Calculated properties

AgMg2AlSe4 (space group #121), Li_Mg defect, optimal growth conditions for forming the defect by r²SCAN+rVV10 with HSE06 band edges (remark: further charges may be stable) -> ΔHf (EF = E_VBM + Eg/2) 0.20 eV
Ca5Ga6O14 (space group #36), F_O defect, 8b lattice site, (x, y, z) = (0.16, 0.15, 0.91), growth limit where this defect forms most easily by r²SCAN with HSE06 band edges -> ΔHf (EF = E_VBM + Eg/2) -0.27 eV